Calculated properties

CrGa2Te4 (P-3m1)
functional: hybrid DFT (HSE06)
remark: doubtful: it includes the strain energy of another functional's geometry
formation energy: -0.43 eV per atom

LaYInGa (P4mm)
functional: DFT-PBEsol
formation energy: -0.57 eV per atom

AgNaCdSiS<sub>4</sub> (I-4)
functional: DFT-PBEsol
formation energy: -0.68 eV per atom

In<sub>3</sub>Ga<sub>5</sub>As<sub>8</sub> (P3m1)
functional: DFT-PBEsol
formation energy: -0.23 eV per atom

YScO<sub>3</sub> (Imma)
functional: hybrid DFT (HSE06)
formation energy: -3.66 eV per atom

Sr2PtH4 (I4/mmm)
functional: LAK
formation energy: -0.77 eV per atom

YZrP<sub>2</sub> (P4/mmm)
functional: RPA@r²SCAN
formation energy: -1.60 eV per atom

Mo4CuAl3 (P3m1)
functional: hybrid DFT (HSE06)
formation energy: 0.18 eV per atom

ZrSn<sub>2</sub>S<sub>4</sub>Se<sub>2</sub> (Cm)
functional: r²SCAN+D3(BJ)
formation energy: -0.92 eV per atom

Hf<sub>2</sub>ZrS<sub>2</sub>Se<sub>4</sub> (C2/m)
functional: HSE06+D3(BJ)
formation energy: -1.65 eV per atom

CaNiGeSi<sub>2</sub> (I4mm)
functional: PET-OMat-S (machine-learned potential)
formation energy: -0.46 eV per atom

CaC<sub>2</sub>N<sub>2</sub>Se<sub>2</sub> (C2/c)
functional: DFT-PBEsol
formation energy: -0.25 eV per atom

HfCuGa (P-6m2)
functional: SevenNet-l3i5 (machine-learned potential)
formation energy: -0.39 eV per atom

In<sub>2</sub>Ga<sub>3</sub>BAs<sub>6</sub> (Pmm2)
functional: DFT (r2SCAN)
formation energy: -0.23 eV per atom

Ti<sub>2</sub>W<sub>2</sub>C<sub>3</sub> (Imm2)
functional: hybrid DFT (HSE06)
remark: doubtful: it includes the strain energy of another functional's geometry
formation energy: -0.50 eV per atom

RbC (Immm)
functional: RPA@r²SCAN
formation energy: 0.10 eV per atom

Li<sub>2</sub>CdSiSeTe<sub>3</sub> (Cm)
functional: DFT-PBEsol
formation energy: -0.55 eV per atom

BeS (P4<sub>2</sub>/mnm)
functional: DFT (r2SCAN)
formation energy: -1.18 eV per atom
expt.: BeS (F-43m): formation enthalpy -56.1 kcal/mol (298 K)

BaLaRu2Ge2 (P4mm)
functional: vdW-DF-C09
formation energy: -0.54 eV per atom

α-ThSi2-type LaGe<sub>2</sub>
functional: hybrid DFT (HSE06)
formation energy: -0.74 eV per atom

ScSbSe<sub>3</sub> (P2<sub>1</sub>/m)
functional: DFT-PBEsol
formation energy: -0.96 eV per atom

ZrVC (C2/m)
functional: r²SCAN+SOC
formation energy: -0.61 eV per atom

Co<sub>3</sub>CuAl<sub>2</sub> (P4mm)
functional: OFR2
formation energy: -0.23 eV per atom

In<sub>2</sub>Sc<sub>3</sub>P<sub>2</sub>N<sub>3</sub> (C2/m)
functional: SOGGA
remark: doubtful: it includes the strain energy of another functional's geometry
formation energy: -0.81 eV per atom

BaCa2Mg (Fm-3m)
functional: DFT-PBEsol
formation energy: 0.01 eV per atom

Lu<sub>3</sub>NbO<sub>7</sub> (Cmcm)
functional: DFT-PBEsol
formation energy: -3.33 eV per atom

AlGeP (P3m1)
functional: DFT-PBEsol
formation energy: -0.33 eV per atom

Ga<sub>7</sub>As<sub>6</sub>Sb (R3m)
functional: DFT (r2SCAN)
formation energy: -0.41 eV per atom

YGaO<sub>3</sub> (Pcca)
functional: DFT (r2SCAN)
formation energy: -2.94 eV per atom

Rb4Na2PAs (P-6m2)
functional: PET-MAD-S 1.6 (machine-learned potential)
formation energy: -0.42 eV per atom

Pb<sub>3</sub>SnSe<sub>2</sub>S<sub>2</sub> (C2/m)
functional: PET-OMat-S (machine-learned potential)
formation energy: -0.52 eV per atom

Ru<sub>2</sub>PtCuAl<sub>2</sub> (C2)
functional: DFT-PBEsol
formation energy: -0.36 eV per atom